Computed values

DFT (PBEsol) run on CaCo2As2 (I4/mmm), (101) face, 3.7 Å film finished: work function = 4.55 eV
r2SCAN meta-GGA run on ordered PtGe0.5Si0.5 (Pmc21), (110) face, 9.3 Å film finished: work function = 4.93 eV
DFT (PBE) run on PdTaNbS6 (Cm), isolated sheet, 2 layers finished: work function = 5.61 eV
vdW-DF-cx run on TiHfCN (R3m), (11-20) face, 9.4 Å film finished: work function = 3.07 eV
DFT (PBE) run on PdAu, thin (11-20)-oriented layer, about 8 Å thick finished: work function = 4.89 eV
rSCAN run on NaSi2 (P4132), (001) face, 4.8 Å film finished: work function = 3.63 eV
DFT (PBEsol) run on CoCuSi4 (R-3m), (11-20) face, 3.9 Å film finished: work function = 4.48 eV
DFT (PBEsol) run on CuSn4 (Ccce), (110) face, 11.1 Å film finished: work function = 4.20 eV
DFT (PBEsol) run on TiSSe (P3m1), isolated sheet, 3 layers (remark: doubtful) finished: work function = 5.49 eV
PBE+D3 run on CrB-type strontium monosilicide, (100) face, 7.2 Å film finished: work function = 3.34 eV
DFT (PBE) run on yttrium antimonide, thin (001)-oriented layer, about 9 Å thick finished: work function = 3.91 eV
PW91 run on Pt3Au (C2/c), (001) face, 4.6 Å film finished: work function = 5.71 eV
DFT-LDA run on NbAs2 (C2/m), (100) surface, 12.1 Å film finished: work function = 4.87 eV
DFT (PBE) run on TiSnS4 (C2/m), isolated sheet, 2 layers finished: work function = 6.33 eV
DFT (PBE) run on LaIrGe3 (I4mm), (100) face, 4.5 Å film finished: work function = 4.21 eV
DFT-LDA run on molybdenum diselenide (P21/m), isolated sheet, 2 layers finished: work function = 5.14 eV [measured: MoSe2 (phase not stated): work function = 4.3 eV (n-type, exfoliated monolayer on graphene/SiC, Kelvin probe microscopy)]
optB88-vdW run on ScAg2 (I4/mmm), (001) face, 9.0 Å film finished: work function = 4.35 eV
r2SCAN meta-GGA run on iron, thin (001)-oriented layer, about 14 Å thick, with Cu for the outermost Fe (remark: doubtful) finished: work function = 4.45 eV
optB86b-vdW run on WMoTe4 (Pmn21), sheet, 2 layers finished: work function = 4.62 eV
DFT-LDA run on Si2CGe (R3m), (11-20) surface, 6.8 Å film finished: work function = 4.60 eV
DFT (PBE) run on InGaTe2, neutral In vacancy (site 2 of 2) in a sheet, 36-atom cell (remark: doubtful) finished: work function = 5.34 eV
DFT (PBE) run on PtAuIn4 (R-3m), (11-20) face, 4.6 Å film finished: work function = 4.10 eV
PBE+D3(BJ) run on VSeTe (P-3m1), isolated sheet, 2 layers finished: work function = 4.78 eV
r2SCAN meta-GGA run on HfZrTiN3 (Imm2), (010) surface, 6.7 Å film finished: work function = 2.25 eV